Simulation summary

[RPBE] Cl substitutionals on Ti sites at the (101) TB in C54 TiSi2, 1.24 solute atoms nm⁻², cell setting with a shortest and c longest (remark: not checked against measurements): segregation energy relative to the equivalent site in bulk TiSi2 (negative if bound), most stable site = -0.34 eV